Simulation summary

CrZrCN (space group R3m), (11-20) surface, 6.3 Å film by DFT-PBEsol (remark: not the ground state) → average nearest-neighbor distance 1.901 Å, geometric slab thickness excluding atomic radii 4.767 Å, separation of the closest pair of atoms 1.748 Å
(11-20)-oriented Al4InAs4Sb surface (space group R3m), 6.2 Å film by hybrid DFT (HSE06) → average nearest-neighbor distance 2.481 Å, geometric slab thickness excluding atomic radii 4.919 Å, separation of the closest pair of atoms 2.421 Å
(0 0 1)-oriented Sc2S3 surface (space group Fddd), 16.4 Å film by hybrid DFT (HSE06) → average nearest-neighbor distance 2.515 Å, geometric slab thickness excluding atomic radii 14.69 Å, separation of the closest pair of atoms 2.432 Å
(1 1 0)-oriented Cu8Rh surface (space group I4/mmm), 21.5 Å film by DFT (r2SCAN) → average nearest-neighbor distance 2.505 Å, geometric slab thickness excluding atomic radii 19.72 Å, separation of the closest pair of atoms 2.477 Å
(0001)-oriented Ni2Co2Ru3 surface (space group R-3m), 14.3 Å film by DFT (r2SCAN) → average nearest-neighbor distance 2.576 Å, geometric slab thickness excluding atomic radii 12.64 Å, separation of the closest pair of atoms 2.557 Å
(11-20)-oriented PtCaP surface (space group P63/mmc), 6.0 Å film by DFT (r2SCAN) → average nearest-neighbor distance 2.529 Å, geometric slab thickness excluding atomic radii 4.193 Å, separation of the closest pair of atoms 2.247 Å
(1 0 0)-oriented Zn2AgLa surface (space group Pnma), 10.5 Å film by DFT (r2SCAN) → average nearest-neighbor distance 2.741 Å, geometric slab thickness excluding atomic radii 9.781 Å, separation of the closest pair of atoms 2.586 Å
Ru2Si, (010) surface slab, about 8 Å thick, with Pd for the outermost Ru by DFT-PBEsol → average nearest-neighbor distance 2.390 Å, z_max − z_min of the atomic positions 6.158 Å, separation between a replacement atom and the closest atom in the rest of the thin film 2.380 Å
TaMo, (001) film, about 11 Å thick ({110} on the underlying cubic axes), with Ti for the outermost Ta by DFT-PBEsol → average nearest-neighbor distance 2.689 Å, z_max − z_min of the atomic positions 9.011 Å, separation between a replacement atom and the closest atom in the rest of the thin film 2.754 Å
Ba5Mg4In4 (space group C2/m), (101) surface, 14.1 Å film by DFT (r2SCAN) → average nearest-neighbor distance 3.153 Å, geometric slab thickness excluding atomic radii 13.06 Å, separation of the closest pair of atoms 2.827 Å
(0 0 1)-oriented SnS surface (space group P212121), 13.9 Å film by DFT-PBEsol → average nearest-neighbor distance 2.609 Å, geometric slab thickness excluding atomic radii 11.36 Å, separation of the closest pair of atoms 2.546 Å
(11-20)-oriented GaHf2C surface (space group P63/mmc), 6.5 Å film by DFT (r2SCAN) → average nearest-neighbor distance 2.260 Å, geometric slab thickness excluding atomic radii 4.836 Å, separation of the closest pair of atoms 2.125 Å
AcZnAsO (space group P4/nmm), (100) surface, 8.3 Å film by hybrid DFT (HSE06) → average nearest-neighbor distance 2.422 Å, geometric slab thickness excluding atomic radii 6.348 Å, separation of the closest pair of atoms 2.327 Å
(1 0 0)-oriented AlGa3Ba surface (space group I4mm), 13.6 Å film by DFT (r2SCAN) → average nearest-neighbor distance 2.819 Å, geometric slab thickness excluding atomic radii 11.69 Å, separation of the closest pair of atoms 2.642 Å
(11-20)-oriented PbS surface (space group P63/mmc), 8.1 Å film by DFT (r2SCAN) → average nearest-neighbor distance 2.761 Å, geometric slab thickness excluding atomic radii 6.076 Å, separation of the closest pair of atoms 2.750 Å
(11-20)-oriented Ag3Pt surface (space group R-3m), 8.4 Å film by DFT (r2SCAN) → average nearest-neighbor distance 2.751 Å, geometric slab thickness excluding atomic radii 7.127 Å, separation of the closest pair of atoms 2.590 Å
PdNi3In6 (space group P3m1), (11-20) surface, 6.6 Å film by DFT (r2SCAN) → average nearest-neighbor distance 2.617 Å, geometric slab thickness excluding atomic radii 4.745 Å, separation of the closest pair of atoms 2.537 Å
(1 1 0)-oriented Mo4Ta5 surface (space group I4/mmm), 20.4 Å film by DFT (r2SCAN) → average nearest-neighbor distance 2.740 Å, geometric slab thickness excluding atomic radii 18.16 Å, separation of the closest pair of atoms 2.712 Å
NiO2 (space group P63mc), ultrathin sheet, 2 layers by HSE06+D3 → average nearest-neighbor distance 1.847 Å, z_max − z_min of the atomic positions 6.461 Å, average interlayer distance d 4.594 Å
(1 1 0)-oriented Ni2PtCo surface (space group P4mm), 5.5 Å film by DFT-PBEsol → average nearest-neighbor distance 2.419 Å, geometric slab thickness excluding atomic radii 3.813 Å, separation of the closest pair of atoms 2.347 Å
(11-20)-oriented Al3In2P4Sb surface (space group R3m), 4.1 Å film by hybrid DFT (HSE06) → average nearest-neighbor distance 2.384 Å, geometric slab thickness excluding atomic radii 3.018 Å, separation of the closest pair of atoms 2.286 Å
(11-20)-oriented ZnCuTe2 surface (space group P3m1), 6.2 Å film by DFT (r2SCAN) → average nearest-neighbor distance 2.534 Å, geometric slab thickness excluding atomic radii 4.662 Å, separation of the closest pair of atoms 2.503 Å
Mg3Bi2, (0001) film, about 14 Å thick, with Sb for the outermost Bi by DFT-PBEsol → average nearest-neighbor distance 2.864 Å, z_max − z_min of the atomic positions 14.00 Å, separation between a replacement atom and the closest atom in the rest of the thin film 2.725 Å
CrPdP (space group P-62m), (10-10) surface, 10.9 Å film by DFT-PBEsol → average nearest-neighbor distance 2.382 Å, geometric slab thickness excluding atomic radii 9.427 Å, separation of the closest pair of atoms 2.315 Å